First-principles data

crystal & symmetry & theory & result \\
\hline
Li2NiGa2 & R-3m & r²SCAN & volume 13.0 Å^3/atom \\
Zr5TiO2 & P2221 & PBEsol & formation energy -1.45 eV per atom \\
Ba3PtSn & Pnma & r²SCAN & volume 42.0 Å^3/atom \\
Ba2MnGaO5 & Imma & r²SCAN+U & formation energy -2.56 eV per atom \\
elpasolite Cs2KCrF6 & - & r²SCAN+U & energy separation between spin-up and spin-down conduction band minima 0.84 eV \\
Sr2OTe & P4/nmm & DD-r²SCANH with spin-orbit coupling & theoretical band gap 3.31 eV \\
Eu2MgPBr3 & P-3m1 & the free ion's multiplets & effective magnetic moment of the free f ion at 300 K 7.9 μB \\
Rb2Fe3O2(BO3)2 & C2 & r²SCAN & highest magnetic moment on any atom 3.61 μB; magnetisation μ0M 0.22 T; energy of the lowest non-ferromagnetic order relative to the ferromagnetic state -129 meV per magnetic atom \\